crystal, case, functional, remark, min E_seg vs. substitutional solute in bulk HfO2 (E_seg < 0: segregation favored) [eV]
Y substituting for Hf at the (100) twin boundary in monoclinic HfO2, "charge -1, one solute atom per 1.10 nm²", DD-PBE0, not checked against measurements; no finite-size charge correction, -0.07